Calculated properties

| Compound | Symmetry | System | Theory | Remark | Result |
|---|---|---|---|---|---|
| Ce-doped zinc-blende ZnO (2.08% of cation sites) with 2.08% compensating cation vacancies | - | stress-free, Zn$_{46}$CeO$_{48}$ SQS supercell, one configuration | HSE06 on r2SCAN+rVV10 geometries | this method missed its lab check | calculated band-gap energy (counting any defect levels) 2.54 eV |
| SiCl$_3$I/NiSi(010) (Ni/Si-terminated, axis convention b < a < c) | - | - | detailed balance with unit sticking on r2SCAN+rVV10//rev-vdW-DF2 | the same calculation in rev-vdW-DF2 missed its lab check on binding energies | log10 of the thermal desorption rate constant k$_{des}$ in s⁻¹ at 200 °C 10.0; log10 of the thermal desorption rate constant k$_{des}$ in s⁻¹ at 300 °C 11.1; log10 of the thermal desorption rate constant k$_{des}$ in s⁻¹ at 400 °C 11.8 |
| reaction Rh(C2H4)2(Cp)* → Rh(C2H4)2* + (Cp)* on Rh(111) precovered with 5.1 O per nm² | - | 1.57 nm² surface supercell | rev-vdW-DF2 | this method missed its lab check on clean surfaces' barriers; the clean surface's value is doubtful; only an estimate, as no saddle converged | change in transition-state energy from the clean surface, with both energies relative to the gas 0.53 eV |
| aqueous In(OH)$_2$(H$_2$O)-AsH$_2$ + OH⁻ reaction (In–As cleavage, InAs cluster model) | - | microsolvated by 3 additional H2O, c(etchant) = 1 mol/L, bond hydrolysis | ωB97M-V/C-PCM//B3LYP-D4 | this method missed its lab check; includes the metal's uptake of water; the metal may hold too few waters | Gibbs free energy of the 1st TS referenced to reactants at infinite separation, In–As bond cleavage, T = 25 °C 37.1 kJ mol⁻¹ |
| elementary step SiH$_4$(ad) → SiH$_3$(ad) + H(ad) on acac-modified Mo(110) (ligand density 1.7 nm⁻²) | - | 1.75 nm² cell, acac: acetylacetonate | harmonic transition-state theory on rev-vdW-DF2 | this method missed its lab check on clean surfaces' barriers; an adsorbed state may be short-lived; the search may have missed a lower arrangement of the layer; no saddle, as the path falls straight to the products | log10(k$_{rev}$/s⁻¹) at 300 °C, per site at unit coverages 7.6 |
| gaseous Zn(dmp)2 | - | name: bis(3-dimethylaminopropyl)zinc | binary-encounter-Bethe (BEB) theory on G0W0 levels//ωB97X-D3(BJ) | not checked against measurements | energy of the electron-impact ionisation cross-section maximum 78 eV |
| conversion of surface-bound SiI$_3$N(C(CH$_3$)(NCH(CH$_3$)$_2$))(CH(CH$_3$)$_2$) to surface-bound SiI$_2$N(C(CH$_3$)(NCH(CH$_3$)$_2$))(CH(CH$_3$)$_2$) plus one iodine adatom on the cobalt/silicon-terminated (110) face of CoSi$_2$ | - | - | harmonic transition-state theory on rev-vdW-DF2 | this method missed its lab check on barriers; a lower, chelated state may have been missed; further bonds break past the saddle | log10 of the forward rate coefficient in s⁻¹ at 200 °C 10.2; log10 of the forward rate coefficient in s⁻¹ at 300 °C 10.7; log10 of the forward rate coefficient in s⁻¹ at 400 °C 11.1 |
| bare bixbyite In2O3(111) | - | surface In atom (bonded to 5 O, and to Cl of the adsorbate; 0.9 Å below the adsorbate-free surface's top heavy atom; one of 2 alike) beside reacted TiCl4 (split into Cl3Ti (on In and O) and Cl (on In)), coverage 0.56 per nm² | r2SCAN ΔSCF on r2SCAN+rVV10 geometries | its lab check passed, but had no case like this; its calibration, in a metal, may not carry over; other products may be lower | BE(In 3d5/2) relative to E$_{vac}$ of the surface prior to adsorption (single-line experimental calibration) 449.69 eV |
| sapphire (alumina) | - | iridium interstitial, charge 0, spin 1/2, about C1 symmetry, nucleus: O with 4 Al at 1.90 to 2.00 Å and 1 Ir at 2.48 Å, 2.48 Å from the atom with the most spin | PBEsol on HSE06 geometries | this charge is never the stable one; the sign means little, as η is near 1 | ¹⁷O quadrupolar coupling constant C$_Q$ -1.21 MHz |
| reaction Zr(CH3C(CH2)CH3)CpCl2* → ZrCpCl2* + CH3C(CH2)CH3* on Al-terminated D023-ZrAl3(110) | - | - | harmonic transition-state theory on r2SCAN+rVV10//rev-vdW-DF2 | the same calculation in rev-vdW-DF2 missed its lab check on barriers | log10(k$_{rev}$/s⁻¹) at 300 °C, per site at unit coverages 1.9 |
| gaseous Ge(SiH3)2 | - | name: bis(silyl)germanium | binary-encounter-Bethe (BEB) theory on G0W0 levels//ωB97X-D3(BJ) | not checked against measurements | total ionisation cross section σ$_{ion}$ for 70 eV electrons 13.9 Å²; total ionisation cross section σ$_{ion}$ for 100 eV electrons 12.6 Å²; total ionisation cross section σ$_{ion}$ for 200 eV electrons 9.00 Å²; total ionisation cross section σ$_{ion}$ for 500 eV electrons 4.87 Å²; total ionisation cross section σ$_{ion}$ for 1000 eV electrons 2.86 Å² |
| Ge(111), with one H on each top Ge atom | - | etch step (*Ge)GeH3 + H2O(g) → *GeH + GeH3(OH)(g) (H2O breaking the last Ge-Ge back bond), 1.25 nm² cell | rev-vdW-DF2//r2SCAN+rVV10 | not checked against measurements | adsorption energy ΔE$_{ads}$ of the unreacted species (more negative = more strongly bound) -0.12 eV; reaction energy from separated reactants to separated products 0.53 eV; reaction energy before product desorption (relative to isolated reactants) 0.32 eV; desorption energy of the gas-phase product 0.22 eV |
| anatase TiO$_2$/SnO$_2$ (100) superlattice | - | 2 and 2 cation planes in turn, stress-free, space group Pmna | HSE06 on r2SCAN+rVV10 geometries | not checked against measurements | calculated band-gap energy 4.67 eV |
| amorphous In-Ga oxide (In:Ga = 2:1) | - | O atom (bonded to 3 In and 1 Ga; 2.56 Å from the defect) at an O vacancy holding two H (charge +2; as one H on metal and a hydroxyl; the missing O was bonded to 4 In; nearest metals In at 2.1 Å, In at 2.2 Å, In at 2.5 Å, In at 2.6 Å and Ga at 3.6 Å) | LAK on r2SCAN geometries | such values missed their lab check; a learned potential made the glass; the sign means little, as η is near 1 | nuclear quadrupole coupling constant C_Q of ¹⁷O -1.75 MHz |
| gas-phase ion-pair formation e⁻ + YCl3(py) → YCl2(py)⁺ (rearranged) + Cl⁻ + e⁻ | - | py: pyridine | B2GP-PLYP-D3(BJ)//ωB97X-D3(BJ) | not checked against measurements | 0 K thermochemical threshold energy 7.36 eV |
| amorphous InGaZnO$_4$ surface at a coverage of 6.9 OH per nm² | - | C atom (in C6H18N3Ta; bonded to 3 H and N; one of 6 alike) of the adsorbed product of the step O-H* + O-Ta(NMe2)4* → (O)2Ta(NMe2)3* + HNMe2 (earlier: Ta(NMe2)5 binds at O-H and loses NMe2 as HNMe2), coverage 0.86 × 10¹⁴ cm⁻² | r2SCAN on r2SCAN+rVV10 geometries | one small patch, and a learned potential made the glass; the surface is metastable, as it has a lower form; the product may have lower forms | net Bader charge of the carbon atom in the ground state 0.32 e; C Bader charge (core-hole state, incl. hole charge) -0.75 e; Bader electrons gained by the adsorbate upon core-hole creation (overestimates the charge transfer) 0.17; full span of initial-state C 1s XPS shifts within the set of like atoms (highest − lowest) 0.42 eV |
| zinc-blende indium phosphide | F$\bar{4}$3m | carbon-for-phosphorus substitution neighboring an oxygen-for-phosphorus substitution, charge 0, Cs symmetry, local vibrational mode: the 5th highest of 6 | r2SCAN | the structure may be metastable in r2SCAN | mode kinetic energy fraction on the defect O 0.90; displacement angle θ relative to ⟨110⟩ (defect O) 4 degrees |
| gaseous LaH(NMe2)2 | - | name: bis(dimethylamido)hydridolanthanum | ωB97M-V//ωB97X-D3(BJ) | - | N 2p character of the orbital vacated on vertical ionization 71 %; H 1s character of the orbital vacated on vertical ionization 18 %; La 5d character of the orbital vacated on vertical ionization 7 %; r$_{rms}$ of the orbital vacated on vertical ionisation 1.8 angstrom |
| cubic trinickel silicide | Pm$\bar{3}$m | ruthenium-for-silicon substitution | PBEsol on r2SCAN geometries | not checked against measurements | defect formation energy of dissolved Ru, chemical potentials fixed by bulk Ru and bulk Si 3.48 eV |
| hexagonal La2O3 | P-3m1 | Mn on La's site, charge +1, spin 3/2, about Cs symmetry, nucleus: Mn with 4 O at 1.76 to 1.83 Å, part of the defect and with the most spin | HSE06 | not checked against measurements; this charge is never the stable one | ⁵⁵Mn quadrupole coupling constant C$_Q$ 71.7 MHz; η 0.66 |
| Se-substituted polar orthorhombic Hf$_{0.5}$Zr$_{0.5}$O$_2$ (Pca2_1) with Se on 6.25% of the anion sites | - | unstressed, one Hf$_{16}$Zr$_{16}$O$_{60}$Se$_4$ special quasi-random structure, single-domain, long axis labelled 1, positive 3 along the polarization relative to the fluorite parent phase | r2SCAN+rVV10 | not checked against measurements | stress-form piezoelectric constant (e33) -1.20 C/m²; stress-form piezoelectric constant (e31) -1.28 C/m²; stress-form piezoelectric constant (e32) -2.54 C/m²; stress-form piezoelectric constant (e15) -0.29 C/m²; stress-form piezoelectric constant (e24) 0.55 C/m² |
| non-crystalline SrTiO$_3$ | - | reaction Ti-O + HCl → Ti-Cl + H-O of one molecule with one Ti-O bond, Ti–O scission at a site chosen as representative, 1.83 Å bond, target Ti bound to 5 O, leaving-group O shared by 2 Ti and 2 Sr at 90°, 94° and 129° to the cleaved bond | r2SCAN+rVV10 | this method missed its lab check on reaction energies; a learned potential made the glass; other bonds change too; the search is unsure in glasses with a metal; the molecule falls apart with no barrier; the attacked bond doesn't fully break | Gibbs free energy of reaction at 25 °C with each gas at 1 bar 0.75 eV; Gibbs free energy of reaction at 400 °C with each gas at 1 bar 1.36 eV; Gibbs free energy of reaction at 900 °C with each gas at 1 bar 2.16 eV |
| GaN in the NaCl (B1) structure containing 8.33% zinc and 8.33% tin on the metal sites | - | stress-free, Ga$_{40}$Zn$_4$Sn$_4$N$_{48}$ SQS supercell, one configuration | r2SCAN | not checked against measurements | a 4.265 angstrom |
| cubic scandium oxide | Ia$\bar{3}$ | cobalt-for-scandium substitution, substitutional site 8a, coordination number 6 with O ligands, mean bond length at the site 2.12 Å | HSE06 | a charge may not be stable; the carriers may be the host's own; a further charge may be stable; this method missed its lab check | highest stable charge q 4 e |
| alpha-quartz SiO2 | P3221 | Al on Si's site next to interstitial K, charge 0, atom: O with 1 Si at 1.58 Å, 1 Al at 1.76 Å and 1 K at 2.38 Å, 1.8 Å from the defect | HSE06 ΔSCF on r2SCAN geometries | such values missed their lab check | O 1s core-level binding energy shift from the defect-free crystal -1.18 eV |
| tetragonal MgZnSe$_2$ | P$\bar{4}$m2 | erbium-for-magnesium substitution, chemically ordered alloy, elemental reservoirs (Δμ$_i$ = 0 for all species) | HSE06 | the guest's 4f shell is frozen; not checked against measurements | defect formation energy at mid-gap -0.89 eV; preferred defect charge q with the electron chemical potential at mid-gap 1 e; formation energy at the VBM for charge state +1 -2.36 eV |
| amorphous In-Ga-Zn-O (In:Ga:Zn = 3:2:1) | - | Ga atom (bonded to 4 O; 2.95 Å from the defect) at an O vacancy (charge +2; the missing O was bonded to 1 In and 2 Ga; nearest metals Ga at 1.7 Å, In at 2.4 Å, Ga at 2.9 Å, Ga at 3.0 Å and In at 3.4 Å) | LAK on r2SCAN geometries | such values missed their lab check; a learned potential made the glass; includes a lasting rearrangement of the glass | ⁷¹Ga quadrupolar coupling constant C_Q 19.4 MHz |
| gaseous S2 | - | name: disulfur | binary-encounter-Bethe (BEB) theory on G0W0 levels//ωB97X-D3(BJ) | not checked against measurements | Maxwell-averaged electron ionisation rate coefficient ⟨σv⟩ at T$_e$ = 2 eV 2.7e-16 m³/s; Maxwell-averaged electron ionisation rate coefficient ⟨σv⟩ at T$_e$ = 3 eV 2.1e-15 m³/s; Maxwell-averaged electron ionisation rate coefficient ⟨σv⟩ at T$_e$ = 5 eV 1.2e-14 m³/s; Maxwell-averaged electron ionisation rate coefficient ⟨σv⟩ at T$_e$ = 10 eV 5.9e-14 m³/s |
| the gas-phase ligand exchange ZrF4 + SiH2Cl2 → ZrHF3 + SiHCl2F | - | - | r2SCAN-D4//ωB97X-D3(BJ) | not checked against measurements | heat of reaction ΔH at 298 K 80.1 kJ mol⁻¹ |
| anatase titanium dioxide | - | cobalt-for-titanium substitution, N↑ − N↓ equivalent to 3 μB at q = 0 and 4 μB at q = -1, higher-lying local minimum at q = 0 | HISS | the same atoms are lower as another defect; the carrier changes its orbital on the way; the host also self-traps holes; from an extrapolated curve; such barriers missed their lab check, and real ones can be far lower | classical h⁺ capture barrier (CCD curve crossing, q$_{initial}$ = -1) 0.00 eV |
| monoclinic zirconia | - | tantalum-for-zirconium substitution neighboring the hydrogen interstitial, charge +1, spin 1/2, about C1 symmetry, nucleus: O with 1 Ta at 2.09 Å and 3 Zr at 2.17 to 2.28 Å, 2.09 Å from the atom with the most spin | HSE06 | this charge is never the stable one | ¹⁷O hyperfine coupling (A$_{xx}$ + A$_{yy}$ + A$_{zz}$)/3 -0.48 MHz; anisotropic ¹⁷O hyperfine coupling constant b (A∥ = a + 2b) -7.33 MHz; ¹⁷O quadrupolar coupling constant C$_Q$ -1.27 MHz; η 0.60; site spin magnetisation (Voronoi-cell integration) 0.061 electrons; p contribution to the site's PAW-sphere spin magnetisation 0.021 electrons |
| cubic silicon | Fd$\bar{3}$m | Cd replacing Si at a full screw dislocation, Burgers vector 1/2⟨110⟩, line along ⟨110⟩, core structure: glide set, reconstructed with a double period, one defect per 15.4 Å of line | HSE06 on r2SCAN geometries | the same calculation in r2SCAN missed its lab check | segregation energy to the dislocation with E$_F$ at VBM + 0.22 eV, sign chosen so that positive means attraction 1.43 eV; segregation energy to the dislocation with E$_F$ at VBM + 0.95 eV, sign chosen so that positive means attraction 0.99 eV |